We ran HISS on tantalum in an interstitial position (Ta<sub>i</sub>) in monoclinic hafnium oxide (total spin moment of 0 μB in the +3 charge state and 1 μB in the +2 charge state) (remark: the spin is unsure; a lower electronic state was found; such values missed their lab check) and found that its Franck–Condon shift d<sub>FC</sub> in charge state +3, from the geometry of charge state +2 is 1.00 eV, its Huang–Rhys factor for lattice relaxation after the charge-state change +2 → +3, evaluated in charge state +3 is 28, its 1D effective phonon energy ħΩ, charge +3, +3/+2 CCD is 29 meV, its Franck–Condon shift d<sub>FC</sub> in charge state +2, from the geometry of charge state +3 is 1.03 eV, its Huang–Rhys factor for lattice relaxation after the charge-state change +3 → +2, evaluated in charge state +2 is 29 and its 1D effective phonon energy ħΩ, charge +2, +3/+2 CCD is 29 meV.
When a magnesium-on-silicon substitution adjacent to hydrogen in an interstitial position (Mg<sub>Si</sub>–H<sub>i</sub>) in low quartz (silica) (total spin moment of 1 μB in the -2 charge state and 0 μB in the -3 charge state) is calculated with r2SCAN (remark: one charge is never the lowest (negative U); the pair isn't bound at some charges; an unsure charge correction; such values missed their lab check), the Franck–Condon shift d<sub>FC</sub> in charge state -2, from the geometry of charge state -3 is 2.64 eV and the Franck–Condon shift d<sub>FC</sub> in charge state -3, from the geometry of charge state -2 is 2.96 eV.
When an osmium-on-zirconium substitution (OsZr) in monoclinic zirconia (M<sub>tot</sub> = 0 μ_B at q = -2, M<sub>tot</sub> = 1 μ_B at q = -3, metastable state at q = -2) is calculated with DD-r²SCAN (remark: a lower electronic state was found; one charge is never the lowest (negative U); such values missed their lab check), the Franck–Condon shift d<sub>FC</sub> in charge state -2, from the geometry of charge state -3 is 2.10 eV.
When a monovacancy adjacent to fluorine in an interstitial position (V<sub>Si</sub>–F<sub>i</sub>) in silicon-I (total spin moment of 1 μB in the 0 charge state and 2 μB in the -1 charge state) is calculated with r2SCAN (remark: the spin is unsure; such values missed their lab check), the Franck–Condon shift d<sub>FC</sub> in charge state 0, from the geometry of charge state -1 is 0.11 eV, the Huang–Rhys factor for lattice relaxation after the charge-state change -1 → 0, evaluated in charge state 0 is 8.9, the 1D effective phonon energy ħΩ, charge 0, 0/-1 CCD is 12 meV, the Franck–Condon shift d<sub>FC</sub> in charge state -1, from the geometry of charge state 0 is 0.15 eV, the Huang–Rhys factor for lattice relaxation after the charge-state change 0 → -1, evaluated in charge state -1 is 11 and the 1D effective phonon energy ħΩ, charge -1, 0/-1 CCD is 13 meV.